Simulation summary

LDA+SOC run on PtSeTe(010) in P2₁/m, 3.9 Å film finished: D(E) averaged from about 0.2 eV below to about 0.2 eV above E_F = 0.688 states/eV per atom
r2SCAN run on Sn₂V in I4/mcm finished: D(E) averaged from about 0.2 eV below to about 0.2 eV above E_F = 0.685 states/eV per atom
r²SCAN-L run on As₂LaMg₂, thin (101̄1)-oriented layer, about 10 Å thick (on the ordered crystal's own axes), with Sb for the outermost As finished: D(E) averaged from about 0.2 eV below to about 0.2 eV above E_F = 0.499 states/eV per atom
r2SCAN run on As₂Li₃Y, thin (101̄0)-oriented layer, about 11 Å thick (on the ordered crystal's own axes), with In for the outermost Li finished: D(E) averaged from about 0.2 eV below to about 0.2 eV above E_F = 0.238 states/eV per atom